* 2H-MoS2 in P63/mmc, Li on Mo's site, in the growth that favours it most, with chemical potentials relative to the elements of -2.27 eV for Li and -2.97 eV for Mo: r²SCAN+rVV10 with HSE06 band edges (remark: a lower state may be missing; not checked against measurements) formation energy with Fermi level at valence band top (charge -2) 5.11 eV
* gas-phase conversion of MoO2F2 to MoO2(CH3O)F via protonolysis by CH3OH with release of HF: ωB97M-V//ωB97X-D3(BJ) (remark: this method missed its lab check on activation energies) activation enthalpy at 298 K (from separated reactants, singlet path) 7.7 kJ/mol
* gas-phase reaction Se(tBu)Cl → SeCl + tBu: r²SCAN-D4//PBE0-D3(BJ) bond dissociation enthalpy at 298 K 224.5 kJ/mol
* zircon-type hafnium orthosilicate, vacancy on the O sublattice (V_O), total spin moment of 0 μB in the 0 charge state and 1 μB in the -1 charge state: HSE06 (remark: one charge is never the lowest (negative U)) mass-weighted displacement ΔQ between the charge states (0/-1) 5.74 amu^½ Å, largest displacement of an atom between the charge states (0/-1) 0.39 Å
* the reaction SiH2OH* → SiH2* + OH* on Mo(110): rev-vdW-DF2 (remark: this method missed its lab check) activation barrier from the adsorbed reactant 0.47 eV
* amorphous InGaZnO4 with a low mass density of 5.24 g cm⁻³, O atom (bonded to 2 In, 1 Ga and 1 Zn at 1.94 to 2.28 Å), defect-free quenched configuration #2: LAK on r²SCAN geometries (remark: such values missed their lab check; a learned potential made the glass) quadrupole coupling C_Q of ¹⁷O 2.42 MHz
* reaction Rh(Cp)* → Rh* + (Cp)* on Si-terminated MnP-type RhSi(011) (axes b < a < c): harmonic transition-state theory on rev-vdW-DF2 (remark: this method missed its lab check on barriers; DFT didn't follow the whole path) log10 of the forward rate constant in s⁻¹ (200 °C) -7.0, log10 of the forward rate constant in s⁻¹ (300 °C) -3.6, log10 of the forward rate constant in s⁻¹ (400 °C) -1.3, log10 of the backward rate constant in s⁻¹ (300 °C, per site at unit coverages) 7.2
* O vacancy with added H near the interface of orthorhombic Hf0.5Zr0.5O2(100) on amorphous SiO2, d = 0.3 Å from interface 1, in the o-Hf0.5Zr0.5O2 region: HISS (remark: one site in one model; includes a wider rearrangement of the stack; the same calculation in HSE06 missed its lab check) transition level above valence band of orthorhombic Hf0.5Zr0.5O2 (+1/-1) 5.00 eV
* AlSb in F-43m, Ge on Sb's site, charge -1, no free-carrier scattering, 1e20 defects/cm³: r²SCAN + T-matrix and Boltzmann transport (remark: this method missed its lab check on dopants that give free carriers; the defect's scattering is probably a little low) lattice thermal conductivity at 300 K (with only the defect's force-constant change) 55.5 W/(m K)
* 3C-silicon carbide, Sb substitutional on Si (Sb_Si), in the q = +1 charge state: r²SCAN on-site force constant of Sb (in any direction) 29.6 eV/Å²
* amorphous In-Zn oxide (In:Zn = 1:5), Zn atom (neighbours O at 1.91, 1.92 and 1.94 Å; nearest metal Zn at 2.99 Å; 2.37 Å from the defect) at an O vacancy (charge +2; the missing O was bonded to 4 Zn; nearest metals Zn at 2.0 Å, Zn at 2.4 Å, Zn at 2.4 Å, Zn at 2.5 Å and Zn at 3.2 Å): r²SCAN (remark: not checked against measurements; a learned potential made the glass; includes a lasting rearrangement of the glass; without the cell's charged background, about 0.2 eV higher per unit of positive charge; with the core hole its sign may differ) initial-state Zn 1s binding-energy shift (relative to its element's mean in the defect-free film) 0.95 eV, initial-state Zn 1s binding-energy shift (relative to the same atom without the defect) 1.02 eV
* magnesia (MgO), C substitutional on Mg (C_Mg), q = -2, 2 unpaired spins, C relaxed into an interstitial-vacancy-like geometry: PBEsol distance from C to O (the nearest O among the neighbors of C and of its starting site) 1.35 Å, stretching force constant between C and O (the nearest O among the neighbors of C and of its starting site) 35.0 eV/Å², distance from C to Mg (the 2 nearest Mg among the neighbors of C and of its starting site) 2.09 Å, stretching force constant between C and Mg (the 2 nearest Mg among the neighbors of C and of its starting site) 7.2 eV/Å², distance from C to O (the 2nd to 3rd nearest O among the neighbors of C and of its starting site) 2.61 Å, stretching force constant between C and O (the 2nd to 3rd nearest O among the neighbors of C and of its starting site) 1.9 eV/Å²
* gas-phase dissociative electron attachment e⁻ + SiMe3(iBu) → SiMe3⁻ + iBu: r²SCAN-D4//ωB97X-D3(BJ) (remark: not checked against measurements) thermochemical threshold energy at 0 K 2.75 eV
* an N dangling bond (backed by three Al) with added H near the interface of Al2O3 on Al0.25Ga0.75N(0001), 1.3 Å into the Al0.25Ga0.75N from interface 2, the N face, (000-1), of Al0.25Ga0.75N against Al2O3: r²SCAN (remark: one site in one model; a lower structure may be missing; not checked against measurements) binding energy (positive if bound) relative to interstitial H 5.0 Å into the Al0.25Ga0.75N (Fermi level at the VBM of Al0.25Ga0.75N) 2.10 eV, binding energy (positive if bound) relative to interstitial H 5.0 Å into the Al0.25Ga0.75N (Fermi level at mid-gap of Al0.25Ga0.75N) 3.24 eV, binding energy (positive if bound) relative to interstitial H 5.0 Å into the Al0.25Ga0.75N (Fermi level at the CBM of Al0.25Ga0.75N) 2.05 eV
* Ga-Zn-O in the amorphous phase (Ga:Zn at. ratio 1:5), O atom (neighbours Ga at 1.88 Å (which has 4 O), Zn at 1.96 Å (4 O), Zn at 2.09 Å (4 O), Zn at 2.18 Å (4 O); 2.66 Å from the defect) at an O vacancy (charge +2; the missing O was bonded to 1 Ga and 2 Zn; nearest metals Zn at 2.3 Å, Zn at 2.6 Å, Zn at 2.7 Å, Zn at 2.7 Å and Ga at 3.1 Å): HSE06 on r²SCAN geometries (remark: such values missed their lab check; a learned potential made the glass; includes a lasting rearrangement of the glass) quadrupole coupling C_Q of ¹⁷O 3.88 MHz, field-gradient asymmetry η 0.21
* extra H atom at an interstitial site near the amorphous HfO2/amorphous InGaZnO4 interface, 0.5 Å into a-HfO2 from interface 1, q = +1: 1 O neighbors, q = -1: 1 In + 1 Zn neighbors, EF = E_VBM(a-InGaZnO4), H2 molecule reference: HISS (remark: one site in one model; not checked against measurements) formation energy (charge +1) -3.99 eV, formation energy (charge -1) 5.07 eV